Simulation summary

Si(110):H, reaction SiCl2(g) + H* → SiHCl2* (insertion in a surface bond) at a surface Si atom, surface supercell of 1.25 nm² by transition-state theory on ωB97M-V//r2SCAN+rVV10 with a CCSD(T) cluster correction (remark: not checked against measurements) -> log10 of the reaction rate per free site in s⁻¹ from the gas at 1 Torr and 400 °C -1.8, log10 of the reaction rate per free site in s⁻¹ from the gas at 1 Torr and 600 °C -1.0, log10 of the reaction rate per free site in s⁻¹ from the gas at 1 Torr and 800 °C -0.5, log10 of the reaction rate per free site in s⁻¹ from the gas at 1 Torr and 1000 °C -0.1, base-10 logarithm of the rate constant (s⁻¹) at 400 °C, with the adsorbed state as the initial state 6.9, base-10 logarithm of the rate constant (s⁻¹) at 600 °C, with the adsorbed state as the initial state 8.1
α-quartz SiO2(0001) with 9.7 F per nm², etch step (*O)2SiF2 + CF4(g) → (*O)SiF3 + *OCF3 (CF4 breaking the Si-O back bond), 1.44 nm² cell by transition-state theory on HSE06-D3(BJ)//r2SCAN+rVV10 with a CCSD(T) cluster correction (remark: r2SCAN+rVV10 missed its lab check on barriers) -> log10 of the reaction rate per free site in s⁻¹ from the gas phase at 1 Torr and 25 °C -69.5, log10 of the reaction rate per free site in s⁻¹ from the gas phase at 1 Torr and 250 °C -39.2, log10 of the reaction rate per free site in s⁻¹ from the gas phase at 1 Torr and 600 °C -22.9, log10 of the forward rate constant (s⁻¹) at 25 °C, starting from the adsorbed reactant -61.1
Cl-covered Si(001)-2×1, reaction Ge2H6(g) + Cl* → GeH3* + GeH3Cl(g) (exchange with a surface group; the two bonds swap partners) at a surface Ge atom next to Ge, 2.36 nm² cell by transition-state theory on ωB97M-V//r2SCAN+rVV10 (remark: not checked against measurements) -> log10 of the reaction rate per free site in s⁻¹ from the gas at 1 Torr and 400 °C -13.2, log10 of the reaction rate per free site in s⁻¹ from the gas at 1 Torr and 600 °C -9.8, log10 of the reaction rate per free site in s⁻¹ from the gas at 1 Torr and 800 °C -7.6, log10 of the reaction rate per free site in s⁻¹ from the gas at 1 Torr and 1000 °C -6.1, base-10 logarithm of the rate constant (s⁻¹) at 400 °C, with the adsorbed state as the initial state -4.6, base-10 logarithm of the rate constant (s⁻¹) at 600 °C, with the adsorbed state as the initial state -1.0